First-principles data

According to PET-MAD-S 1.6 (machine-learned potential), ordered Cd₀.₂₅Zn₀.₇₅S (space group Amm2) (+1.6% biaxial strain parallel to (001), zero out-of-plane strain) has a strain energy per atom of 4.860 meV/atom and a mean in-plane stress (negative in compression) of 2.248 GPa.
At the PBEsol level, Ag₅Ba₂LaSSe₅ (space group Cm) (+1% biaxial strain parallel to (010), zero out-of-plane strain) shows a strain energy per atom of 1.815 meV/atom and a mean in-plane stress (negative in compression) of 1.144 GPa.
At the r²SCAN+D3(BJ) level, ordered In₀.₅Ga₀.₅S (space group R3m) (under uniaxial strain of -1% in the [0001] direction) shows a strain energy per atom of 0.253 meV/atom and a uniaxial stress (tension positive) of -0.345 GPa.
According to optPBE-vdW, Pt₂S₈Se₂Sn₃ (space group P3m1) (uniaxial strain ∥ [11-20]: -1.5%, transverse dimensions constant) has a strain energy per atom of 2.301 meV/atom and a uniaxial stress (tension positive) of -2.043 GPa.
At the PET-OMat-S (machine-learned potential) level, ordered Cd₀.₂Zn₀.₈Te (space group P3m1) (-1% equibiaxial strain in (0001)) shows a strain energy per atom of 1.657 meV/atom and a mean in-plane stress (negative in compression) of -0.868 GPa.
At the LDA level, ordered In₀.₅Al₀.₅P (space group P-4m2) (+1% equibiaxial strain in (110)) shows a strain energy per atom of 1.396 meV/atom and a mean in-plane stress (negative in compression) of 1.074 GPa.
According to rVV10, laitakarite (Bi₄Se₃) (under uniaxial strain of -4.5% in the [1-100] direction) has a strain energy per atom of 7.998 meV/atom and a uniaxial stress (tension positive) of -1.863 GPa.
At the r2SCAN level, AgCdCuSe₄Si (space group I-4) (uniaxial strain ∥ [110]: +3.6%, transverse dimensions constant) shows a strain energy per atom of 8.892 meV/atom and a uniaxial stress (tension positive) of 3.207 GPa.
At the r²SCAN+D3(BJ)+SOC level, brownmillerite-type In₂O₅Sr₂ (under uniaxial strain of -1.6% in the [100] direction) shows a strain energy per atom of 1.306 meV/atom and a uniaxial stress (tension positive) of -1.687 GPa.
According to LDA, LiCaCoH6 (space group F-43m) (-1% biaxial strain in the (110) plane) has a strain energy per atom of 0.676 meV/atom and a mean in-plane stress (negative in compression) of -1.100 GPa.
According to rigid-ion Morse (force field), BaZrO3 (space group I4/mcm) (+1.5% shear strain between [110] and [001]) (remark: doubtful) has a strain energy per atom of 0.859 meV/atom and a shear component of the stress tensor of 1.243 GPa.
At the r2SCAN level, AsB₅P₃Sb (space group R3m) ([1-100]–[0001] shear strain: +5.4%) shows a strain energy per atom of 14.73 meV/atom and a shear component of the stress tensor of 6.402 GPa.
According to MACE-MPA-0 (machine-learned potential), Cs2LiAuF6 (space group I4/mmm) (+4.5% shear strain between [110] and [001]) has a strain energy per atom of 1.387 meV/atom and a shear component of the stress tensor of 0.514 GPa.
At the CHGNet 0.3.0 (machine-learned potential) level, CoInMn₂ (space group F-43m) (-1% equibiaxial strain in (111)) (remark: not the ground state) shows a strain energy per atom of 1.551 meV/atom and a mean in-plane stress (negative in compression) of -1.763 GPa.
According to MACE-MPA-0 (machine-learned potential), Mg₂Ti₃ (space group R-3m) (-1.6% equibiaxial strain in (0001)) has a strain energy per atom of 4.214 meV/atom and a mean in-plane stress (negative in compression) of -2.330 GPa.
At the r²SCAN+D3(BJ) level, Ga8TeSe7 (space group P3m1) (+1.5% uniaxial strain along [11-20], other dimensions held) shows a strain energy per atom of 1.716 meV/atom and a uniaxial stress (tension positive) of 1.431 GPa.
According to r2SCAN, Al₃NP₂ (space group P-4m2) (uniaxial strain ∥ [001]: +3%, transverse dimensions constant) has a strain energy per atom of 6.658 meV/atom and a uniaxial stress (tension positive) of 4.391 GPa.
At the r²SCAN+D3(BJ) level, Be6S5O (space group P31m) (-0.8% biaxial strain in the (0001) plane) shows a strain energy per atom of 1.436 meV/atom and a mean in-plane stress (negative in compression) of -2.292 GPa.
According to PET-OMAD-S+D3(BJ) (machine-learned potential), AlSCl (space group P3m1) (+1% uniaxial strain along [1-100]) has a strain energy per atom of 0.532 meV/atom and a uniaxial stress (tension positive) of 0.791 GPa.
According to r2SCAN, S₃Sc₂ (space group R-3c) (-0.8% equibiaxial strain in (11-20)) has a strain energy per atom of 1.147 meV/atom and a mean in-plane stress (negative in compression) of -1.095 GPa.
According to r2SCAN, 2H delafossite CuO₂Y (under uniaxial strain of -0.8% in the [0001] direction) has a strain energy per atom of 0.674 meV/atom and a uniaxial stress (tension positive) of -1.756 GPa.
According to PET-OMat-S (machine-learned potential), FeV₃ (space group Pm-3n) (-0.75% equibiaxial strain in (001)) has a strain energy per atom of 2.007 meV/atom and a mean in-plane stress (negative in compression) of -3.422 GPa.
At the PET-MAD-S 1.6 (machine-learned potential) level, CsCl-type AlCo ([110]–[001] shear strain: +1.2%) shows a strain energy per atom of 0.784 meV/atom and a shear component of the stress tensor of 1.904 GPa.
According to PET-OMat-S (machine-learned potential), paramontroseite O₂V ([001]–[100] shear strain: +5.4%) (remark: doubtful: it relaxed to a cell whose proportions differ from the given one's by over 8%) has a strain energy per atom of 4.628 meV/atom and a shear component of the stress tensor of 2.372 GPa.